Computed values

an As vacancy near the interface of Al2O3 on As-terminated In0.5Ga0.5As(001), 3.8 Å into the In0.5Ga0.5As from interface 1, the upper As-terminated (001) face of In0.5Ga0.5As against Al2O3, at a site bonded to 2 Ga + 2 In
functional: HSE06 hybrid DFT
remark: one site in one model; one charge is only metastable; includes a wider rearrangement of the stack; this method missed its lab check
E$_t$ − E$_v$ (+3/+1), In$_{0.5}$Ga$_{0.5}$As: -0.28 eV
trap level (+3/+1) below E$_C$ of In$_{0.5}$Ga$_{0.5}$As: 0.80 eV
(+3/+1) charge transition level above the a-Al$_2$O$_3$ VBM: 3.79 eV
E$_{CBM}$(a-Al$_2$O$_3$) − ε(+3/+1): 1.65 eV
E$_t$ − E$_v$ (+2/+1), In$_{0.5}$Ga$_{0.5}$As: -0.69 eV
trap level (+2/+1) below E$_C$ of In$_{0.5}$Ga$_{0.5}$As: 1.21 eV